Relaxed structures from a DFT study of Ag substituting for Al at the (112)[1-10] symmetric tilt grain boundary in θ-CuAl2

They can include metastable forms and reference structures, such as a clean host or a free molecule. Learned potentials proposed many of the starting structures, and made any amorphous part.

A periodic cell (AgAl91Cu46), relaxed in r2SCAN with the first 26 atoms held:
138
Lattice="8.4873 4.8752 0 0 9.7504 0 0 0 24.1337" pbc="T T T"
Cu 2.206 10.492 0.028
Al 5.259 6.214 0.235
Cu 5.397 8.657 0.212
Al 5.373 11.349 0.301
Al 1.018 3.475 0.866
Al 1.043 8.431 1.056
Cu 7.33 7.245 1.544
Cu 3.241 7.186 1.645
Cu 7.439 12.091 1.563
Cu 3.236 2.311 1.651
Al 3.938 4.649 1.85
Al 6.684 4.675 1.794
Al 3.839 9.618 1.832
Al 6.823 9.653 1.849
Cu 1.075 7.252 22.241
Cu 5.279 7.357 22.188
Al 4.603 9.841 22.171
Cu 5.276 12.266 22.185
Cu 1.073 2.346 22.286
Al 7.438 8.477 22.813
Al 7.352 13.242 23.09
Al 3.236 3.047 23.456
Al 3.141 7.976 23.458
Al 8.261 5.855 23.911
Al 8.46 10.733 23.936
Cu 2.489 5.522 24.067
Al 1.087 1.111 2.407
Al 1.128 5.884 2.394
Al 5.322 7.295 3.089
Al 5.346 12.128 3.076
Cu 7.452 6.041 3.741
Al 2.423 3.537 3.827
Cu 3.228 6.006 3.813
Al 2.44 8.407 3.827
Al 8.251 8.428 3.785
Cu 3.222 10.896 3.832
Cu 7.487 10.93 3.797
Al 8.253 13.327 3.77
Al 5.349 4.735 4.462
Al 5.35 9.614 4.466
Al 1.095 1.224 5.218
Al 1.114 6.097 5.223
Cu 7.473 4.845 5.843
Al 3.998 2.382 5.901
Cu 3.228 4.812 5.902
Al 3.998 7.253 5.897
Al 6.708 7.279 5.862
Cu 3.23 9.696 5.902
Cu 7.469 9.718 5.865
Al 6.701 12.164 5.868
Al 1.104 3.57 6.523
Al 1.099 8.444 6.512
Al 5.357 4.93 7.291
Al 5.351 9.784 7.308
Al 8.264 6.127 7.928
Cu 7.48 8.515 7.935
Al 8.266 11.017 7.926
Cu 7.467 13.401 7.948
Cu 3.235 3.624 7.998
Al 2.452 6.076 7.978
Cu 3.231 8.485 7.976
Al 2.454 10.956 7.98
Al 5.357 12.134 8.64
Al 5.354 7.248 8.665
Al 1.099 3.665 9.316
Al 1.097 8.711 9.277
Al 6.805 4.955 9.909
Al 6.762 9.855 9.852
Al 3.927 9.693 10.022
Cu 3.223 2.357 10.117
Al 3.799 4.809 10.097
Cu 3.131 7.306 10.114
Cu 7.493 7.371 10.136
Cu 7.413 12.264 10.221
Al 1.023 6.107 10.634
Al 1.151 1.385 11.039
Ag 5.358 6.474 11.393
Al 5.243 11.555 11.409
Al 0.344 8.722 11.824
Al 0.021 3.893 11.875
Cu 5.974 9.093 12.003
Cu 6.418 3.994 12.155
Cu 2.96 5.912 12.252
Al 3.312 8.342 12.336
Al 3.098 3.253 12.376
Al 7.486 11.163 12.908
Al 7.419 6.195 13.049
Cu 1.034 2.505 13.632
Cu 1.181 7.359 13.647
Cu 5.241 12.307 13.742
Al 4.66 5.018 13.844
Cu 5.28 7.457 13.791
Al 1.833 9.928 13.855
Al 4.563 9.969 13.932
Al 1.659 4.942 13.952
Al 7.369 8.742 14.463
Al 7.418 13.526 14.486
Al 3.138 2.49 15.146
Al 3.183 7.324 15.178
Al 0.239 1.278 15.825
Cu 1.043 8.578 15.817
Cu 0.991 3.674 15.88
Cu 5.261 3.739 15.898
Al 0.237 6.191 15.861
Al 6.045 6.206 15.9
Cu 5.271 8.628 15.913
Al 6.063 11.099 15.908
Al 3.134 4.997 16.539
Al 3.139 9.888 16.537
Al 7.375 8.529 17.306
Al 7.389 13.402 17.287
Al 1.79 2.454 17.943
Cu 1.018 4.902 17.942
Al 1.781 7.339 17.932
Cu 1.014 9.772 17.919
Cu 5.254 4.93 17.975
Al 4.496 7.375 17.975
Cu 5.26 9.822 17.988
Al 4.489 12.249 17.973
Al 7.384 6.176 18.589
Al 7.388 11.059 18.601
Al 3.137 4.845 19.376
Al 3.132 9.727 19.361
Cu 1.004 1.226 20.015
Al 0.205 3.606 19.997
Cu 1.005 6.108 20.017
Al 0.216 8.493 20.001
Al 6.038 3.677 20.054
Cu 5.262 6.146 20.055
Al 6.032 8.563 20.072
Cu 5.262 11.01 20.076
Al 3.127 2.496 20.693
Al 3.132 7.386 20.685
Al 7.384 5.938 21.379
Al 7.395 10.925 21.404
Al 1.726 4.745 21.914
Al 1.755 9.654 21.925
Al 4.545 4.926 22.079

A periodic cell (AgAl91Cu46), relaxed in r2SCAN with the first 26 atoms held:
138
Lattice="8.4873 4.8752 0 0 9.7504 0 0 0 24.1337" pbc="T T T"
Cu 2.206 10.492 0.028
Al 5.259 6.214 0.235
Cu 5.397 8.657 0.212
Al 5.373 11.349 0.301
Al 1.018 3.475 0.866
Al 1.043 8.431 1.056
Cu 7.33 7.245 1.544
Cu 3.241 7.186 1.645
Cu 7.439 12.091 1.563
Cu 3.236 2.311 1.651
Al 3.938 4.649 1.85
Al 6.684 4.675 1.794
Al 3.839 9.618 1.832
Al 6.823 9.653 1.849
Cu 1.075 7.252 22.241
Cu 5.279 7.357 22.188
Al 4.603 9.841 22.171
Cu 5.276 12.266 22.185
Cu 1.073 2.346 22.286
Al 7.438 8.477 22.813
Al 7.352 13.242 23.09
Al 3.236 3.047 23.456
Al 3.141 7.976 23.458
Al 8.261 5.855 23.911
Al 8.46 10.733 23.936
Cu 2.489 5.522 24.067
Al 1.086 1.11 2.408
Al 1.129 5.885 2.395
Al 5.322 7.296 3.089
Al 5.344 12.129 3.074
Cu 7.451 6.043 3.742
Al 2.421 3.537 3.827
Cu 3.23 6.006 3.816
Al 2.437 8.409 3.827
Al 8.252 8.43 3.785
Cu 3.22 10.898 3.833
Cu 7.487 10.931 3.796
Al 8.254 13.33 3.768
Al 5.348 4.733 4.46
Al 5.347 9.615 4.465
Al 1.092 1.229 5.219
Al 1.113 6.101 5.222
Cu 7.471 4.848 5.843
Al 3.995 2.383 5.902
Cu 3.225 4.814 5.908
Al 3.991 7.256 5.899
Al 6.709 7.282 5.859
Cu 3.224 9.698 5.903
Cu 7.467 9.723 5.864
Al 6.702 12.168 5.869
Al 1.097 3.574 6.531
Al 1.098 8.444 6.52
Al 5.353 4.912 7.286
Al 5.345 9.79 7.304
Al 8.261 6.137 7.929
Cu 7.474 8.524 7.936
Al 8.28 11.025 7.922
Cu 3.219 3.629 7.999
Al 2.451 6.078 7.994
Cu 3.222 8.489 7.983
Al 2.439 10.961 7.979
Cu 7.476 13.403 7.95
Al 5.343 7.243 8.617
Al 5.35 12.14 8.624
Al 1.075 3.699 9.342
Al 1.101 8.7 9.304
Al 6.758 9.894 9.834
Al 6.72 4.973 9.857
Al 3.941 9.713 10.002
Cu 3.196 2.375 10.111
Al 3.861 4.807 10.101
Cu 3.196 7.281 10.123
Cu 7.396 7.378 10.145
Cu 7.417 12.29 10.225
Al 1.052 6.13 10.736
Al 1.123 1.436 11.072
Al 5.356 6.631 11.413
Al 5.216 11.611 11.381
Al 0.261 8.805 11.836
Al 8.438 8.756 11.889
Cu 5.889 9.11 11.93
Cu 6.327 4.136 12.116
Cu 3.074 5.986 12.295
Al 3.235 8.428 12.301
Al 3.096 3.311 12.36
Al 7.478 11.236 12.769
Al 7.417 6.217 13.241
Cu 1.077 2.516 13.618
Cu 1.153 7.398 13.618
Cu 5.199 7.442 13.716
Cu 5.252 12.326 13.713
Al 1.62 4.975 13.9
Al 4.66 5.015 13.893
Al 1.822 9.952 13.88
Al 4.571 9.977 13.92
Ag 7.368 8.994 14.388
Al 7.411 13.482 14.481
Al 3.159 2.498 15.133
Al 3.151 7.328 15.165
Al 0.245 1.313 15.845
Cu 1.036 8.588 15.82
Cu 1.069 3.688 15.883
Cu 5.271 3.73 15.902
Al 0.264 6.201 15.891
Al 6.039 6.237 15.901
Cu 5.202 8.614 15.909
Al 6.049 11.089 15.926
Al 3.147 5.014 16.535
Al 3.134 9.901 16.534
Al 7.375 8.553 17.237
Al 7.395 13.396 17.286
Al 1.786 2.461 17.947
Cu 1.025 4.904 17.95
Al 1.784 7.346 17.943
Cu 1.011 9.777 17.919
Cu 5.267 4.928 17.974
Al 4.494 7.373 17.976
Cu 5.254 9.817 17.993
Al 4.492 12.251 17.981
Al 7.387 6.201 18.576
Al 7.389 11.043 18.602
Al 3.145 4.85 19.373
Al 3.13 9.727 19.361
Cu 1.002 1.229 20.013
Al 0.203 3.609 19.994
Cu 1.009 6.108 20.021
Al 0.217 8.492 20.002
Al 6.046 3.676 20.058
Cu 5.269 6.145 20.052
Al 6.035 8.562 20.068
Cu 5.262 11.008 20.078
Al 3.126 2.497 20.691
Al 3.137 7.386 20.686
Al 7.387 5.937 21.378
Al 7.397 10.929 21.404
Al 1.727 4.745 21.914
Al 1.751 9.655 21.926
Al 4.55 4.927 22.079

A periodic cell (AgAl91Cu46), relaxed in r2SCAN with the first 26 atoms held:
138
Lattice="8.4873 4.8752 0 0 9.7504 0 0 0 24.1337" pbc="T T T"
Cu 2.206 10.492 0.028
Al 5.259 6.214 0.235
Cu 5.397 8.657 0.212
Al 5.373 11.349 0.301
Al 1.018 3.475 0.866
Al 1.043 8.431 1.056
Cu 7.33 7.245 1.544
Cu 3.241 7.186 1.645
Cu 7.439 12.091 1.563
Cu 3.236 2.311 1.651
Al 3.938 4.649 1.85
Al 6.684 4.675 1.794
Al 3.839 9.618 1.832
Al 6.823 9.653 1.849
Cu 1.075 7.252 22.241
Cu 5.279 7.357 22.188
Al 4.603 9.841 22.171
Cu 5.276 12.266 22.185
Cu 1.073 2.346 22.286
Al 7.438 8.477 22.813
Al 7.352 13.242 23.09
Al 3.236 3.047 23.456
Al 3.141 7.976 23.458
Al 8.261 5.855 23.911
Al 8.46 10.733 23.936
Cu 2.489 5.522 24.067
Al 1.085 1.112 2.408
Al 1.129 5.883 2.395
Al 5.322 7.295 3.087
Al 5.344 12.126 3.075
Cu 7.45 6.042 3.742
Al 2.421 3.535 3.828
Cu 3.23 6.004 3.815
Al 2.44 8.405 3.828
Al 8.25 8.428 3.786
Cu 3.22 10.895 3.834
Cu 7.487 10.928 3.798
Al 8.256 13.326 3.768
Al 5.347 4.733 4.46
Al 5.348 9.613 4.465
Al 1.094 1.228 5.221
Al 1.114 6.092 5.222
Cu 7.471 4.845 5.838
Al 3.99 2.377 5.906
Cu 3.227 4.81 5.908
Al 3.994 7.25 5.901
Al 6.709 7.28 5.863
Cu 3.224 9.693 5.902
Cu 7.469 9.724 5.868
Al 6.703 12.165 5.866
Al 1.103 3.569 6.533
Al 1.098 8.441 6.512
Al 5.36 4.912 7.294
Al 5.344 9.78 7.3
Al 8.264 6.138 7.922
Cu 7.485 8.524 7.936
Al 8.28 11.026 7.938
Cu 7.468 13.407 7.939
Cu 3.233 3.626 8.003
Al 2.461 6.069 8.001
Cu 3.225 8.48 7.985
Al 2.443 10.95 7.991
Al 5.362 7.237 8.618
Al 5.358 12.134 8.617
Al 1.092 3.739 9.34
Al 1.097 8.656 9.278
Al 6.74 9.873 9.835
Al 6.853 4.972 9.921
Al 3.947 9.701 10.007
Cu 3.209 2.371 10.109
Al 3.933 4.786 10.098
Cu 3.233 7.261 10.121
Cu 7.408 7.411 10.151
Cu 7.399 12.239 10.186
Al 1.063 6.157 10.777
Al 1.113 1.477 11.034
Al 5.383 6.647 11.403
Al 5.233 11.592 11.384
Ag 0.41 8.874 11.767
Al 8.481 8.788 11.88
Cu 5.958 9.134 12.004
Cu 6.271 4.099 12.111
Cu 3.121 5.954 12.278
Al 3.203 8.397 12.312
Al 3.113 3.276 12.366
Al 7.479 11.205 12.841
Al 7.431 6.17 13.19
Cu 1.031 2.549 13.631
Cu 1.165 7.318 13.68
Cu 5.239 7.449 13.718
Cu 5.248 12.296 13.729
Al 1.685 4.959 13.922
Al 4.677 4.999 13.896
Al 1.762 9.943 13.86
Al 4.506 9.976 13.931
Al 7.345 8.779 14.456
Al 7.415 13.484 14.458
Al 3.136 2.499 15.138
Al 3.171 7.332 15.177
Al 0.238 1.296 15.842
Al 0.233 6.189 15.849
Cu 1.032 8.583 15.823
Cu 0.993 3.693 15.868
Cu 5.271 3.725 15.906
Al 6.042 6.223 15.901
Cu 5.254 8.626 15.892
Al 6.054 11.085 15.901
Al 3.139 5.004 16.539
Al 3.132 9.897 16.534
Al 7.368 8.532 17.292
Al 7.393 13.398 17.285
Al 1.786 2.462 17.936
Cu 1.016 4.905 17.934
Al 1.773 7.342 17.932
Cu 1.012 9.779 17.92
Cu 5.26 4.932 17.974
Al 4.486 7.375 17.969
Cu 5.256 9.817 17.986
Al 4.487 12.246 17.976
Al 7.385 6.185 18.59
Al 7.386 11.054 18.598
Al 3.138 4.849 19.372
Al 3.131 9.729 19.361
Cu 1.004 1.23 20.014
Al 0.206 3.607 19.995
Cu 1.004 6.108 20.014
Al 0.217 8.494 20
Al 6.039 3.679 20.055
Cu 5.262 6.146 20.054
Al 6.033 8.562 20.068
Cu 5.262 11.009 20.076
Al 3.127 2.5 20.691
Al 3.131 7.386 20.683
Al 7.385 5.943 21.379
Al 7.396 10.925 21.403
Al 1.726 4.747 21.912
Al 1.756 9.655 21.923
Al 4.543 4.927 22.079

A periodic cell (AgAl91Cu46), relaxed in r2SCAN with the first 26 atoms held:
138
Lattice="8.4873 4.8752 0 0 9.7504 0 0 0 24.1337" pbc="T T T"
Cu 2.206 10.492 0.028
Al 5.259 6.214 0.235
Cu 5.397 8.657 0.212
Al 5.373 11.349 0.301
Al 1.018 3.475 0.866
Al 1.043 8.431 1.056
Cu 7.33 7.245 1.544
Cu 3.241 7.186 1.645
Cu 7.439 12.091 1.563
Cu 3.236 2.311 1.651
Al 3.938 4.649 1.85
Al 6.684 4.675 1.794
Al 3.839 9.618 1.832
Al 6.823 9.653 1.849
Cu 1.075 7.252 22.241
Cu 5.279 7.357 22.188
Al 4.603 9.841 22.171
Cu 5.276 12.266 22.185
Cu 1.073 2.346 22.286
Al 7.438 8.477 22.813
Al 7.352 13.242 23.09
Al 3.236 3.047 23.456
Al 3.141 7.976 23.458
Al 8.261 5.855 23.911
Al 8.46 10.733 23.936
Cu 2.489 5.522 24.067
Al 1.083 1.111 2.408
Al 1.128 5.884 2.394
Al 5.321 7.291 3.092
Al 5.343 12.127 3.076
Cu 7.45 6.036 3.744
Al 2.419 3.533 3.824
Cu 3.226 6.003 3.813
Al 2.438 8.406 3.823
Al 8.249 8.424 3.789
Cu 3.218 10.895 3.832
Cu 7.485 10.929 3.799
Al 8.253 13.326 3.773
Al 5.352 4.731 4.462
Al 5.345 9.612 4.467
Al 1.094 1.226 5.221
Al 1.11 6.095 5.223
Al 3.985 2.375 5.904
Cu 3.227 4.809 5.897
Cu 7.478 4.842 5.852
Al 3.997 7.247 5.887
Al 6.716 7.275 5.87
Cu 3.219 9.696 5.9
Cu 7.464 9.714 5.865
Al 6.697 12.162 5.878
Al 1.092 3.571 6.531
Al 1.101 8.441 6.53
Al 5.362 4.921 7.286
Al 5.34 9.782 7.29
Al 8.294 6.143 7.936
Cu 3.212 8.436 7.944
Al 8.252 11.017 7.933
Cu 3.222 3.635 7.982
Al 2.433 6.06 7.98
Cu 7.466 8.525 7.955
Al 2.491 10.948 8.022
Cu 7.486 13.405 7.957
Al 5.34 7.253 8.629
Al 5.344 12.142 8.623
Al 1.079 3.753 9.327
Al 1.141 8.703 9.323
Al 6.752 4.996 9.861
Al 6.777 9.888 9.882
Cu 3.178 2.495 10.117
Al 3.92 4.817 10.088
Cu 3.193 7.208 10.099
Ag 3.974 9.731 10.085
Cu 7.412 7.393 10.182
Cu 7.41 12.298 10.224
Al 1.042 6.181 10.794
Al 1.145 1.409 10.992
Al 5.341 6.672 11.395
Al 5.216 11.587 11.396
Al 0.231 8.803 11.839
Al 0.043 3.902 11.873
Cu 6.027 9.101 12.045
Cu 6.276 4.132 12.083
Cu 3.1 6.002 12.302
Al 3.241 8.437 12.273
Al 3.116 3.308 12.377
Al 7.454 11.174 12.914
Al 7.448 6.217 13.093
Cu 1.051 2.547 13.639
Cu 1.145 7.395 13.603
Cu 5.252 7.448 13.726
Cu 5.252 12.325 13.722
Al 1.656 4.992 13.912
Al 4.664 5.023 13.896
Al 1.808 9.96 13.852
Al 4.541 9.985 13.93
Al 7.357 8.755 14.464
Al 7.401 13.531 14.469
Al 3.143 2.513 15.147
Al 3.164 7.348 15.134
Al 0.238 1.309 15.829
Al 0.237 6.212 15.849
Cu 1.037 8.597 15.804
Cu 0.999 3.711 15.865
Cu 5.266 3.743 15.901
Al 6.053 6.231 15.896
Cu 5.259 8.632 15.893
Al 6.063 11.103 15.9
Al 3.138 5.032 16.528
Al 3.138 9.902 16.528
Al 7.374 8.539 17.295
Al 7.393 13.411 17.282
Al 1.784 2.473 17.935
Cu 1.019 4.918 17.933
Al 1.778 7.355 17.926
Cu 1.015 9.789 17.91
Cu 5.259 4.942 17.971
Al 4.491 7.383 17.968
Cu 5.258 9.827 17.981
Al 4.489 12.258 17.97
Al 7.386 6.191 18.588
Al 7.387 11.067 18.597
Al 3.139 4.853 19.369
Al 3.131 9.729 19.358
Cu 1.007 1.234 20.012
Al 0.207 3.614 19.992
Cu 1.007 6.115 20.013
Al 0.219 8.5 19.996
Al 6.041 3.683 20.053
Cu 5.263 6.151 20.052
Al 6.032 8.567 20.068
Cu 5.26 11.014 20.072
Al 3.128 2.502 20.691
Al 3.133 7.391 20.685
Al 7.386 5.941 21.376
Al 7.397 10.927 21.401
Al 1.729 4.749 21.91
Al 1.754 9.656 21.923
Al 4.546 4.928 22.079

A periodic cell (AgAl91Cu46), relaxed in r2SCAN with the first 26 atoms held:
138
Lattice="8.4873 4.8752 0 0 9.7504 0 0 0 24.1337" pbc="T T T"
Cu 2.206 10.492 0.028
Al 5.259 6.214 0.235
Cu 5.397 8.657 0.212
Al 5.373 11.349 0.301
Al 1.018 3.475 0.866
Al 1.043 8.431 1.056
Cu 7.33 7.245 1.544
Cu 3.241 7.186 1.645
Cu 7.439 12.091 1.563
Cu 3.236 2.311 1.651
Al 3.938 4.649 1.85
Al 6.684 4.675 1.794
Al 3.839 9.618 1.832
Al 6.823 9.653 1.849
Cu 1.075 7.252 22.241
Cu 5.279 7.357 22.188
Al 4.603 9.841 22.171
Cu 5.276 12.266 22.185
Cu 1.073 2.346 22.286
Al 7.438 8.477 22.813
Al 7.352 13.242 23.09
Al 3.236 3.047 23.456
Al 3.141 7.976 23.458
Al 8.261 5.855 23.911
Al 8.46 10.733 23.936
Cu 2.489 5.522 24.067
Al 1.085 1.113 2.407
Al 1.128 5.884 2.396
Al 5.321 7.297 3.087
Al 5.344 12.127 3.076
Cu 7.45 6.044 3.742
Al 2.418 3.537 3.827
Cu 3.229 6.005 3.814
Al 2.438 8.407 3.826
Al 8.25 8.429 3.789
Cu 3.216 10.897 3.834
Cu 7.486 10.929 3.798
Al 8.253 13.328 3.769
Al 5.344 4.734 4.457
Al 5.348 9.613 4.468
Al 1.09 1.234 5.221
Al 1.111 6.097 5.227
Cu 7.468 4.85 5.837
Al 3.981 2.384 5.908
Cu 3.22 4.812 5.907
Al 3.991 7.252 5.896
Al 6.713 7.285 5.869
Cu 3.224 9.695 5.899
Cu 7.466 9.72 5.87
Al 6.696 12.165 5.862
Al 1.094 3.577 6.548
Al 1.097 8.447 6.515
Al 5.345 4.91 7.277
Al 5.351 9.784 7.305
Al 8.26 6.131 7.936
Al 8.273 11.035 7.925
Cu 7.464 13.407 7.929
Cu 3.216 3.627 8.006
Al 2.458 6.086 7.996
Cu 3.232 8.489 7.977
Cu 7.477 8.526 7.958
Al 2.44 10.951 7.985
Al 5.361 7.241 8.614
Al 5.334 12.127 8.616
Al 1.097 8.626 9.286
Al 1.088 3.713 9.359
Al 6.69 4.974 9.843
Al 6.808 9.895 9.881
Al 3.95 9.712 10.002
Cu 3.203 2.361 10.12
Al 3.808 4.808 10.121
Cu 3.267 7.301 10.117
Cu 7.414 7.36 10.175
Cu 7.314 12.343 10.188
Ag 0.973 6.089 10.777
Al 1.135 1.373 11.029
Al 5.35 6.626 11.408
Al 5.239 11.584 11.397
Al 0.284 8.719 11.799
Al 0.005 3.868 11.898
Cu 5.961 9.102 11.999
Cu 6.336 4.116 12.113
Cu 3.121 5.969 12.324
Al 3.25 8.407 12.303
Al 3.109 3.268 12.377
Al 7.473 11.146 12.915
Al 7.451 6.184 13.129
Cu 1.049 2.525 13.65
Cu 1.161 7.369 13.631
Cu 5.254 7.438 13.725
Cu 5.259 12.306 13.724
Al 1.787 9.937 13.842
Al 1.674 4.959 13.931
Al 4.681 4.993 13.892
Al 4.532 9.976 13.932
Al 7.357 8.744 14.462
Al 7.414 13.498 14.471
Al 3.147 2.498 15.151
Al 3.172 7.321 15.153
Al 0.237 1.288 15.834
Cu 1.04 8.58 15.813
Cu 0.997 3.688 15.875
Cu 5.272 3.728 15.907
Al 0.239 6.19 15.855
Al 6.048 6.218 15.903
Cu 5.26 8.622 15.893
Al 6.064 11.088 15.901
Al 3.142 5.008 16.54
Al 3.138 9.889 16.529
Al 7.371 8.528 17.297
Al 7.395 13.4 17.288
Al 1.788 2.458 17.939
Cu 1.02 4.904 17.938
Al 1.781 7.341 17.93
Cu 1.017 9.775 17.913
Cu 5.261 4.93 17.978
Al 4.494 7.373 17.971
Cu 5.259 9.817 17.983
Al 4.49 12.247 17.973
Al 7.387 6.181 18.59
Al 7.389 11.055 18.599
Al 3.141 4.848 19.374
Al 3.133 9.725 19.358
Cu 1.006 1.227 20.012
Al 0.207 3.606 19.998
Cu 1.007 6.108 20.016
Al 0.22 8.493 19.998
Al 6.043 3.678 20.056
Cu 5.264 6.146 20.056
Al 6.033 8.562 20.068
Cu 5.263 11.008 20.074
Al 3.128 2.496 20.692
Al 3.133 7.386 20.686
Al 7.387 5.94 21.379
Al 7.398 10.928 21.402
Al 1.729 4.746 21.911
Al 1.756 9.655 21.923
Al 4.547 4.926 22.081

A periodic cell (AgAl91Cu46), relaxed in r2SCAN with the first 26 atoms held:
138
Lattice="8.4873 4.8752 0 0 9.7504 0 0 0 24.1337" pbc="T T T"
Cu 2.206 10.492 0.028
Al 5.259 6.214 0.235
Cu 5.397 8.657 0.212
Al 5.373 11.349 0.301
Al 1.018 3.475 0.866
Al 1.043 8.431 1.056
Cu 7.33 7.245 1.544
Cu 3.241 7.186 1.645
Cu 7.439 12.091 1.563
Cu 3.236 2.311 1.651
Al 3.938 4.649 1.85
Al 6.684 4.675 1.794
Al 3.839 9.618 1.832
Al 6.823 9.653 1.849
Cu 1.075 7.252 22.241
Cu 5.279 7.357 22.188
Al 4.603 9.841 22.171
Cu 5.276 12.266 22.185
Cu 1.073 2.346 22.286
Al 7.438 8.477 22.813
Al 7.352 13.242 23.09
Al 3.236 3.047 23.456
Al 3.141 7.976 23.458
Al 8.261 5.855 23.911
Al 8.46 10.733 23.936
Cu 2.489 5.522 24.067
Al 1.087 1.109 2.408
Al 1.13 5.884 2.394
Al 5.322 7.295 3.087
Al 5.344 12.129 3.077
Cu 7.453 6.043 3.74
Al 2.421 3.536 3.827
Cu 3.23 6.006 3.816
Al 2.443 8.408 3.825
Al 8.251 8.43 3.787
Cu 3.221 10.897 3.832
Cu 7.489 10.931 3.797
Al 8.258 13.33 3.769
Al 5.353 4.739 4.46
Al 5.353 9.613 4.465
Al 1.097 1.229 5.221
Al 1.115 6.102 5.224
Cu 7.477 4.848 5.842
Al 3.999 2.385 5.896
Cu 3.229 4.814 5.905
Al 3.999 7.253 5.894
Al 6.713 7.284 5.866
Cu 3.234 9.697 5.898
Cu 7.474 9.722 5.869
Al 6.708 12.166 5.874
Al 1.107 3.578 6.538
Al 1.1 8.445 6.522
Al 5.361 4.92 7.283
Al 5.361 9.784 7.299
Al 8.257 6.134 7.931
Al 8.282 11.027 7.938
Cu 7.478 13.405 7.948
Cu 3.241 3.646 7.998
Al 2.46 6.071 8.006
Cu 3.222 8.474 7.966
Cu 7.495 8.527 7.953
Al 2.435 10.955 7.951
Al 5.364 7.257 8.612
Al 5.362 12.135 8.627
Al 1.105 8.705 9.315
Al 1.103 3.707 9.352
Al 6.692 4.982 9.848
Al 3.986 9.716 9.944
Al 6.782 9.893 9.865
Cu 3.206 2.327 10.023
Cu 3.208 7.292 10.116
Al 3.842 4.786 10.178
Cu 7.437 7.37 10.175
Cu 7.411 12.296 10.227
Al 1.069 6.166 10.787
Al 1.208 1.431 11.131
Al 5.336 6.704 11.368
Al 5.182 11.607 11.417
Al 0.215 8.813 11.84
Al 0.026 3.896 11.876
Cu 5.977 9.156 12.018
Cu 6.252 4.119 12.081
Al 3.216 8.548 12.252
Ag 3.141 3.362 12.395
Cu 3.104 6.165 12.369
Al 7.476 11.177 12.865
Al 7.401 6.2 13.091
Cu 1.136 7.405 13.604
Cu 0.951 2.523 13.692
Cu 5.223 7.452 13.696
Cu 5.349 12.284 13.781
Al 1.652 4.97 13.878
Al 4.638 4.993 13.888
Al 1.788 9.976 13.887
Al 4.534 9.998 13.954
Al 7.335 8.758 14.45
Al 7.416 13.527 14.467
Al 3.141 2.523 15.11
Al 3.153 7.322 15.113
Al 0.254 6.193 15.846
Cu 1.036 8.581 15.816
Al 0.211 1.301 15.852
Cu 0.991 3.708 15.869
Cu 5.266 3.738 15.913
Al 6.021 6.216 15.892
Cu 5.245 8.611 15.887
Al 6.076 11.088 15.923
Al 3.132 5.012 16.539
Al 3.132 9.907 16.522
Al 7.363 8.535 17.288
Al 7.392 13.406 17.29
Al 1.781 2.468 17.938
Cu 1.01 4.905 17.943
Al 1.777 7.342 17.929
Cu 1.016 9.782 17.912
Cu 5.258 4.932 17.982
Al 4.482 7.371 17.97
Cu 5.248 9.816 17.978
Al 4.485 12.251 17.975
Al 7.385 6.184 18.59
Al 7.381 11.055 18.599
Al 3.135 4.848 19.369
Al 3.128 9.722 19.358
Cu 1.004 1.227 20.014
Al 0.201 3.606 19.998
Cu 1.003 6.109 20.016
Al 0.22 8.495 19.998
Al 6.043 3.676 20.057
Cu 5.26 6.145 20.056
Al 6.025 8.562 20.065
Cu 5.259 11.007 20.073
Al 3.126 2.496 20.691
Al 3.131 7.387 20.685
Al 7.385 5.941 21.379
Al 7.395 10.929 21.403
Al 1.728 4.747 21.911
Al 1.755 9.655 21.925
Al 4.548 4.927 22.083
